Simulation summary

Ga2NP(100) surface (Pmn21), film thickness 5.2 Å by PBE+D4 => ionization energy 5.58 eV